DFT results

- ordered Cd₀.₂₅Hg₀.₂₅Zn₀.₅S [I4̄2m, no. 121], -2% axial strain in the [001] direction: PET-MAD-S 1.6 (machine-learned potential) V/N 22 Å3/atom
- IrAg₆ [I4/mmm, no. 139]: PET-OMat-S (machine-learned potential) GH 29.72 GPa, E_Hill 81.68 GPa, elastic modulus C11 170.3 GPa, elastic modulus C12 74.29 GPa, elastic modulus C13 90.62 GPa, elastic modulus C33 127.5 GPa
- Cu₂TeBr₆ [R3̄, no. 148]: HSE06+D3(BJ) electron effective mass 0.65 m₀
- CuAlTiSe₄ [I4̄, no. 82]: HSE formation energy per atom -0.9 eV/atom